First-principles data

P4/mbm V3B2(100) on I-42d CdSnP2(100) by r2SCAN+rVV10 (remark: this method failed a lab check: work of separation) → work of separation 3.24 J/m²
orthorhombic CaCl2(010)/cubic BaO(100) interface by r2SCAN+rVV10 with HSE06 band edges → valence offset (film less substrate) -4.69 eV, conduction offset (film less substrate) -0.868 eV